Ni2Cu2InSn (space group P-6m2) | DFT-PBEsol | bulk modulus B_0 143 GPa